Calculated properties

r2SCAN predicts that an O atom (bonded to 1 Ga and 3 Zn; 2.75 Å from the defect) at interstitial H (charge -1; as H on metal; nearest metals Zn at 1.8 Å, In at 2.0 Å, Zn at 2.1 Å, Ga at 3.1 Å and Ga at 3.4 Å) in melt-quenched amorphous InGaZnO4 (quench rate 3 K/ps) (remark: not checked against measurements; a learned potential made the glass; usually not the lowest form at this charge; includes a lasting rearrangement of the glass; without the cell's charged background, about 0.2 eV higher per unit of positive charge; with the core hole its sign may differ) has an initial-state oxygen 1s core-electron binding energy minus its mean value in the film without defects of 0.17 eV and an initial-state O 1s core-level shift (CLS) from the same atom's binding energy in the pristine structure of -0.13 eV.